high-pressure clinoenstatite (MgSiO3) (C2/c), +2% biaxial strain in the (100) plane; r²SCAN; spectral reflectance at 589 nm 6.032 %; index of refraction at 589 nm 1.651; k (589 nm) 0.000; index of refraction at 193 nm 1.880; k (193 nm) 0.059 [experiment: unstrained MgSiO3 (clinoenstatite, P21/c): refractive index = 1.654 (at 589 nm)]
Ge₂Hg₂SeTe (P2₁/m); r²SCAN; spectral reflectance at 589 nm 65.30 %; index of refraction at 589 nm 3.582; k (589 nm) 4.505; index of refraction at 193 nm 0.771; k (193 nm) 1.785
CuO (P3m1); GGA-PBEsol; spectral reflectance at 589 nm 37.79 %; index of refraction at 589 nm 1.180; k (589 nm) 1.683; index of refraction at 193 nm 1.695; k (193 nm) 0.584 [experiment: CuO (tenorite, C2/c): refractive index = 2.63 (at 589 nm, single value given for biaxial crystal)]
As₄Ni₂Pd₂TiZr₂ (Pm), -3% biaxial strain in the (001) plane; r²SCAN; spectral reflectance at 589 nm 53.35 %; index of refraction at 589 nm 3.511; k (589 nm) 3.123; index of refraction at 193 nm 1.918; k (193 nm) 2.037
Mo₂N (I4₁/amd), +0.8% uniaxial strain along [110]; GGA-PBEsol; spectral reflectance at 589 nm 58.05 %; index of refraction at 589 nm 4.461; k (589 nm) 3.565; index of refraction at 193 nm 1.416; k (193 nm) 2.550
RuNiAu5Al (Pmm2); LAK; spectral reflectance at 589 nm 60.91 %; index of refraction at 589 nm 3.084; k (589 nm) 3.857; index of refraction at 193 nm 1.477; k (193 nm) 1.750
Sn5Se4Te (I4/mmm); TPSS; spectral reflectance at 589 nm 64.03 %; index of refraction at 589 nm 4.857; k (589 nm) 4.439; index of refraction at 193 nm 1.306; k (193 nm) 1.713
Hg₅S₇Sn₂ (C2/m), at 2 GPa; GGA-PBEsol; spectral reflectance at 589 nm 37.02 %; index of refraction at 589 nm 3.096; k (589 nm) 1.699; index of refraction at 193 nm 1.165; k (193 nm) 1.742
Ta2Cu3 (P4/nmm); LDA; spectral reflectance at 589 nm 52.78 %; index of refraction at 589 nm 2.225; k (589 nm) 2.906; index of refraction at 193 nm 1.339; k (193 nm) 2.212
MnTiW₂ (P4/nmm), -1.2% biaxial strain in the (001) plane; LAK; spectral reflectance at 589 nm 54.46 %; index of refraction at 589 nm 4.076; k (589 nm) 3.168; index of refraction at 193 nm 1.353; k (193 nm) 3.044
BRu (P6̄m2), at 6 GPa; r²SCAN; spectral reflectance at 589 nm 42.97 %; index of refraction at 589 nm 3.374; k (589 nm) 2.129; index of refraction at 193 nm 2.438; k (193 nm) 2.078
AgGaSc (P6̄m2); AM05; spectral reflectance at 589 nm 48.18 %; index of refraction at 589 nm 2.221; k (589 nm) 2.602; index of refraction at 193 nm 1.091; k (193 nm) 2.009
NbCo2Ag (P4/mmm), P4/mmm order with 67% unlike pairs; r²SCAN; spectral reflectance at 589 nm 68.44 %; index of refraction at 589 nm 4.897; k (589 nm) 5.224; index of refraction at 193 nm 1.339; k (193 nm) 1.887
F₆PtTl₂ (P3̄m1); N12; spectral reflectance at 589 nm 14.98 %; index of refraction at 589 nm 2.263; k (589 nm) 0.004; index of refraction at 193 nm 2.504; k (193 nm) 1.786
L12 Al₃Ti (Pm3̄m); r²SCAN; spectral reflectance at 589 nm 49.07 %; index of refraction at 589 nm 3.450; k (589 nm) 2.700; index of refraction at 193 nm 1.080; k (193 nm) 3.336
CaMgCu2P2 (P-3m1); WC; spectral reflectance at 589 nm 46.99 %; index of refraction at 589 nm 4.339; k (589 nm) 2.058; index of refraction at 193 nm 1.582; k (193 nm) 1.882
O₆SrW₂ (P3̄1m), on the lattice of CaW2O6; GGA-PBEsol; spectral reflectance at 589 nm 8.248 %; index of refraction at 589 nm 1.806; k (589 nm) 0.010; index of refraction at 193 nm 1.748; k (193 nm) 0.759
BiCd₂O₆Sb (R3̄), on the lattice of Zn2BiSbO6; G0W0+BSE; spectral reflectance at 589 nm 15.74 %; index of refraction at 589 nm 2.315
O (P4₂/mnm), at 4 GPa; rev-vdW-DF2; spectral reflectance at 589 nm 4.706 %; index of refraction at 589 nm 1.554; k (589 nm) 0.001; index of refraction at 193 nm 1.974; k (193 nm) 1.035 [experiment: O2 (solid) at ambient pressure: refractive index = 1.25 (4 K)]
HfSn3O8 (P422); HSE06+BSE; spectral reflectance at 589 nm 14.93 %; index of refraction at 589 nm 2.259
La₂MgO₆Zr (R3̄), +1% biaxial strain in the (0001) plane; HSE06+BSE; spectral reflectance at 589 nm 13.40 %; index of refraction at 589 nm 2.155
MoS₂Se₄Sn₂ (P3m1), at 3 GPa; r²SCAN+rVV10; spectral reflectance at 589 nm 29.04 %; index of refraction at 589 nm 3.209; k (589 nm) 0.611; index of refraction at 193 nm 2.188; k (193 nm) 2.345
PbSeSnTe (Pmmm), at 2 GPa; GGA-PBEsol; spectral reflectance at 589 nm 69.64 %; index of refraction at 589 nm 4.921; k (589 nm) 5.457; index of refraction at 193 nm 1.348; k (193 nm) 1.832
Au₃Ti (Pmmn); r²SCAN; spectral reflectance at 589 nm 46.06 %